Simulation summary

Within r2SCAN, ThMn2B2 (I4/mmm) is found to have a shear modulus of 98 GPa and a Young's modulus of 236 GPa.

Within r2SCAN, Cr2Cu5Ga3 (No. 25) is found to have a largest atomic moment of 3.22 μB, a magnetisation of 0.00 T, a size of the spin polarisation at Fermi level of 0.00 % and a lead of parallel spins over the best other order of -239 meV per magnetic atom.